Simulation summary

HSE06 hybrid DFT run on Ta2Co7 (C2/m) (remark: doubtful) finished: formation energy = -0.16 eV per atom
rSCAN run on CdSc2S4 (R-3m) (remark: doubtful: it includes the strain energy of another functional's geometry) finished: formation energy = -1.71 eV per atom
GGA-PBEsol run on EuPtAl2 (R-3m) finished: formation energy = -0.77 eV per atom
vdW-DF3-opt1 run on ordered ScAgCuIn₀.₅Ga₀.₅ (P4̄m2, tetragonal) finished: formation energy = -0.33 eV per atom
DFT-LDA run on Y₅CSe₄ (I4/m, tetragonal) finished: formation energy = -1.67 eV per atom
RPA@r2SCAN run on LiTiPt₂ (P4/mmm, tetragonal) (remark: doubtful: it includes the strain energy of another functional's geometry) finished: formation energy = -0.81 eV per atom
r2SCAN meta-GGA run on Ag₃CuRu₂ (Amm2, orthorhombic) (remark: doubtful: it includes the strain energy of another functional's geometry) finished: formation energy = 0.57 eV per atom
r2SCAN+SOC run on Zr₄Ti₂NbBi (Amm2, orthorhombic) finished: formation energy = -0.04 eV per atom
GGA-PBEsol run on Y₂Fe₂O₅ (P4₂/m, tetragonal) finished: formation energy = -2.46 eV per atom
PET-OMat-S (machine-learned potential) run on TiNb₂Ru₄Al (R3̄m, rhombohedral) finished: formation energy = -0.53 eV per atom
MACE-MPA-0 (machine-learned potential) run on Zr₆CuGa₂ (P6̄2m, hexagonal) finished: formation energy = -0.34 eV per atom
SevenNet-0 (machine-learned potential) run on ScPd2Ga7 (I4/mmm) finished: formation energy = -0.49 eV per atom
DFT-LDA run on ZrPtGe₄ (P2/m, monoclinic) (remark: doubtful: it includes the strain energy of another functional's geometry) finished: formation energy = -0.17 eV per atom
WC run on P₄Te₃ (R3̄m, rhombohedral) (remark: doubtful: it includes the strain energy of another functional's geometry) finished: formation energy = 0.20 eV per atom
r2SCAN+D3(BJ) run on K₂CaPbI₆ (Fm3̄m, cubic) (remark: doubtful: it includes the strain energy of another functional's geometry) finished: formation energy = -1.58 eV per atom
MACE-MPA-0 (machine-learned potential) run on SrZnSi (P6̄m2, hexagonal) finished: formation energy = -0.42 eV per atom
HSE06 hybrid DFT run on Rh₂CuAl₄ (I4/mmm, tetragonal) finished: formation energy = -0.53 eV per atom
HSE06 hybrid DFT run on SbRhF₆ (R3̄, rhombohedral) finished: formation energy = -2.05 eV per atom
HSE06 hybrid DFT run on WPt₄Ni₃ (I4/mmm, tetragonal) (remark: doubtful: it includes the strain energy of another functional's geometry) finished: formation energy = -0.12 eV per atom
HSE06 hybrid DFT run on FeS (P6₃/mmc, hexagonal) (remark: doubtful: a missing or small moment may come from starting with too little spin, or none) finished: formation energy = -0.07 eV per atom [expt.: FeS (α, iron-rich pyrrhotite): formation enthalpy = -100 kJ/mol]
DFT-LDA run on Mo₂VReS₈ (Imm2, orthorhombic) (remark: doubtful: it includes the strain energy of another functional's geometry) finished: formation energy = -1.00 eV per atom
MS2 run on VNi₂Ga (P4/mmm, tetragonal) finished: formation energy = -0.29 eV per atom
r2SCAN+rVV10 run on VIrRhCo (Pmmm, orthorhombic) finished: formation energy = -0.32 eV per atom
r2SCAN meta-GGA run on NiPtGe4 (P21212) finished: formation energy = -0.20 eV per atom